tetragonal Fe₃Hf₄Mn in P4/mmm, tetragonal, at p = 2 GPa by revTPSS -> density of states within about 0.2 eV of the Fermi level 0.469 states/eV per atom, spin polarisation near the Fermi level -36.49 %, largest spin moment on one atom 0.419 μB
tetragonal Ga₄HfTi₅ in P4/m, tetragonal by WC -> density of states within about 0.2 eV of the Fermi level 1.119 states/eV per atom